Compound, Symmetry, Case, Method, Remark, Result
GaZr5HfSb2, Amm2, -, HSE06 hybrid DFT, -, theoretical band gap 0.0 eV
TiVO4, Pmmm, -, MS0, doubtful: it includes the strain energy of another functional's geometry, formation energy -3.0 eV per atom
AuSr2AsO6, C2/m, +1.5% biaxial strain parallel to (010), MACE-MPA-0 (machine-learned potential), -, volume 14 Å³ per atom
β-Cu2As2O7, -, -, DFT-LDA, "doubtful: the run may have ended in a false, metastable or unconverged electronic or spin state", net magnetic moment 0.0 μB per atom